{"formula": "La2O2Bi2Se3S", "case": "two-dimensional (2D) nanosheet", "xc": "GGA-PBE", "remark": "doubtful", "IP [eV]": 5.06}
{"formula": "TiHf2S6", "case": "two-dimensional (2D) nanosheet", "xc": "DFT-LDA", "IP [eV]": 6.25}
{"formula": "WSTe", "case": "sheet", "xc": "HSE", "remark": "doubtful", "IP [eV]": 4.65}
{"formula": "CdI2", "case": "two-dimensional (2D) nanosheet", "xc": "PBE0@PBE", "IP [eV]": 7.29}